Simulation summary

GeSc2Te4 (I-4m2), (100) surface, 5.9 Å film by HSE03 -> computed minimum direct energy gap 1.621 eV